{"compound": "Rb2MgI3Cl", "space_group": "Immm", "method": "HSE06+BSE", "lowest direct exciton binding energy [eV]": 0.588, "energy of the first bright exciton [eV]": 3.627, "n_BSE(589 nm)": 2.020}